{"compound": "Mn2Zn5Ga", "space_group": "Pbam", "system": "neutral Zn vacancy (site 3 of 3), 32-atom cell, from the pure elements", "method": "r2SCAN", "formation energy [eV]": 1.13}
{"compound": "Pb2SBr2", "space_group": "Cmcm", "method": "LDA", "harmonic mean of the directional hole effective masses [m_0]": 0.848}
{"compound": "SrAuIn", "space_group": "Pnma", "system": "(100) surface, 7.7 Å film", "method": "HSE06", "mean density of states in a window of roughly ±0.2 eV centred on E_F [states/eV per atom]": 0.591}
{"compound": "Ga2Al2PAs2Sb", "space_group": "P1", "method": "PBEsol", "harmonic mean of the directional hole effective masses [m_0]": 0.169, "formation energy referenced to the I-4 phases of Ga4PAs2Sb and Al4PAs2Sb [meV/atom]": 3.898}
{"compound": "Sn3Se2S4", "space_group": "Cm", "method": "MACE-MPA-0+D3(BJ) (machine-learned potential)", "E_form [eV per atom]": -0.50}
{"compound": "Sn2SSe", "space_group": "R3m", "system": "In on the Sn site (In_Sn) (next to 3 S), site fraction 1/14", "method": "HSE06", "remark": "doubtful: it includes the strain energy of another functional's geometry", "substitutional energy [eV]": -0.02}
{"compound": "bcc V", "method": "HISS", "calculated E_g [eV]": 0.00, "lab value": "band gap 0 eV (a metal, no gap)"}
{"compound": "hafnium titanium tin sulfide (Hf2Ti2SnS10)", "space_group": "C2/m", "method": "SOGGA", "harmonic mean of the directional hole effective masses [m_0]": 0.779}
{"compound": "ZrRb2BrCl5", "space_group": "I4mm", "method": "PBEsol", "E_form [eV per atom]": -1.98}
{"compound": "rubidium barium tantalum oxide (RbBa2TaO5)", "space_group": "Immm", "system": "(010) face, 12.9 Å thick film", "method": "MACE-MPA-0 (machine-learned potential)", "surface energy γ [J/m^2]": 0.70}
{"compound": "Fe2La2GeSi", "space_group": "P4mm", "method": "r2SCAN", "a [Å]": 4.133, "length of lattice vector c [Å]": 7.160}
{"compound": "rubidium vanadium bromide (RbVBr3)", "system": "slab cut parallel to the (10-10) plane, approximately 13 Å thick", "method": "BEEF-vdW", "ionisation energy [eV]": 3.15}